According to HSE06, In4NPAs2 in P-4m2 has an atomic volume of 23.9 A^3/atom.
At the HSE06 level, tetragonal Sc$_{4}$CoRu$_{3}$C$_{8}$ in I$\bar{4}$2m (at 3 GPa) shows an atomic volume of 11.0 A^3/atom.